Calculations on a Si atom (in Cl5Si2; bonded to 2 Cl and Si, and to O of the surface) of reacted Si2Cl6 (split into Cl5Si2 (on O) and Cl (on Ga)) on amorphous InGaZnO4 surface with OH at an areal density of 6.9 nm⁻² (coverage 0.86 per nm²) with HSE06 ΔSCF on r²SCAN+rVV10 geometries (remark: not checked against measurements; one small patch, and a learned potential made the glass; the surface is metastable, as it has a lower form; other products may be lower) yield a Si 2p3/2 XPS chemical shift referenced to the Si atom bonded to Si and 3 Cl in the free Si2Cl6 molecule of -1.71 eV. With PBEsol ΔSCF on r²SCAN+rVV10 geometries, we obtain for a Si atom (in a molecule with no bond to the surface; bonded to N and 3 C; one of 2 alike) of intact adsorbed SiMe3(NHSiMe3) on α-cristobalite SiO2(101) slab with single (Q3) silanols at a coverage of 4.9 nm⁻² (coverage 0.61 per nm²) (remark: not checked against measurements) a core-level Si 2p3/2 binding-energy shift (relative to Si bonded to N and 3 C in gaseous SiMe3(NHSiMe3)) of 0.05 eV. With r²SCAN ΔSCF on r²SCAN+rVV10 geometries, we obtain for a Si atom (bonded to 4 F, and to O of the surface) of intact adsorbed SiF4 on amorphous Al2O3 surface with OH at an areal density of 7.2 nm⁻² (coverage 0.90 per nm²) (remark: not checked against measurements; one small patch, and a learned potential made the glass; the surface is metastable, as it has a lower form; a bond of the surface opens) a Si 2p3/2 core-level shift with respect to Si bound to 4 F atoms in gaseous SiF4 of -2.31 eV, an initial-state term of ΔEB(Si 2p3/2) relative to Si attached to 4 F in SiF4 gas of -0.80 eV and an electronic relaxation part of the silicon 2p3/2 XPS shift, referenced to Si attached to 4 F in SiF4 vapour of -1.51 eV. Calculations on a Si atom (bonded to 3 Cl and Si) of intact adsorbed Si2Cl6 on Ru(0001)-p(2×2)-O (θ = 1/4, hcp sites) (coverage 0.99 per nm²) with RPBE ΔSCF on r²SCAN+rVV10 geometries (remark: not checked against measurements; at best metastable, as a reacted form is lower) yield a ΔBE(Si 2p3/2) vs. Si bonded to 3 Cl and Si in Si2Cl6(g) after adding Φ of the adsorbate-free surface of -2.41 eV. With r²SCAN ΔSCF on r²SCAN+rVV10 geometries, we obtain for a Si atom (bonded to 3 Cl and Si) of intact adsorbed Si2Cl6 on monoclinic HfO2(-111) hydroxylated to 2.3 bridged and 2.3 terminal OH groups/nm² (coverage 0.76 per nm²) (remark: not checked against measurements; partly dissociated, with a bond stretched by over 18%; at best metastable, as a reacted form is lower) a Si 2p3/2 XPS chemical shift referenced to the Si atom bonded to Si and 3 Cl in the free Si2Cl6 molecule of -2.08 eV, an initial-state contribution to the Si 2p3/2 core-level shift relative to Si bonded to 3 Cl and Si in gas-phase Si2Cl6 of -1.10 eV and a final-state contribution to the Si 2p3/2 core-level shift relative to Si bonded to 3 Cl and Si in gas-phase Si2Cl6 of -0.98 eV.